First-principles data

r2SCAN run on Th4CSe3 [Cmmm] finished: theoretical density = 9.86 g/cm³, energy above the convex hull of competing phases = 47 meV atom⁻¹, atomization energy per atom = 6.32 eV atom⁻¹, density of states at the Fermi level = 0.66 per eV per atom
r²SCAN+U run on LiGdMo2O8 [P2/c] finished: theoretical density = 5.45 g/cm³, energy above the convex hull of competing phases = 17 meV atom⁻¹ [measured: LiGdMo2O8 (scheelite, I41/a): density = 5.25 g/cm³ (single crystal, X-ray)]
r²SCAN+rVV10 run on trirutile Ta2VO6 finished: theoretical density = 8.21 g/cm³, energy above the convex hull of competing phases = -43 meV atom⁻¹, atomization energy per atom = 7.32 eV atom⁻¹
r2SCAN run on C6H5N3 [P21/m] finished: theoretical density = 1.29 g/cm³, energy above the convex hull of competing phases = 298 meV atom⁻¹, atomization energy per atom = 4.99 eV atom⁻¹